a-InGaZnO4 (cooling rate 270 K/ps), Zn atom (bonded to 5 O; 2.54 Å from the defect) at interstitial H (charge -1; as a hydroxyl; nearest metals Ga at 2.3 Å, Ga at 2.3 Å, Zn at 2.4 Å, Zn at 2.5 Å and In at 3.2 Å)
functional: LAK on r²SCAN geometries
remark: such values missed their lab check; a learned potential made the glass; metals trap two of the electrons, and in HSE06 such forms are almost never as stable as charge +1; includes a lasting rearrangement of the glass; the sign means little, as η is near 1
quadrupole coupling C_Q of ⁶⁷Zn: 30.7 MHz